Simulation summary

Formula  Space group  Case  Functional  Carbon–tungsten bond distance in the defect center [angstrom]
molybdenite (MoS2)  P6_3/mmc, No. 194  substitutional carbon impurity at the sulfur site neighboring a substitutional tungsten impurity at the molybdenum site, 2H, expt. lattice constants, q = -1, Cs defect symmetry  HSE06  2.036